According to a mean-field microkinetic model on optB88-vdW//rev-vdW-DF2 (worse than guessing on published processes), thermal ALD of Ru on Ru(0001) from Ru(CH2CHCHCH2)(CO)3, then H2 (doses: 10 Pa for 2 s then 100 Pa for 10 s, with 5 s purges) (remark: this model missed its lab check; the precursor already loosens a ligand as it lands; the model has no sink for the precursor's carbon, so any that stays limits growth; self-limited growth, with solid C favoured) has a net Ru deposition per ALD cycle at 300 °C of 0.24 atoms/nm² and a net Ru deposition per ALD cycle at 400 °C of 2.2 atoms/nm².